First-principles data

crystal & symmetry & theory & remark & mixing energy relative to GeSi4 and CSi4 in the Cm structure [meV per atom] \\
\hline
GeCSi8 & P1, no. 1 & DFT-LDA & doubtful: it includes the strain energy of another functional's geometry & 51.29 \\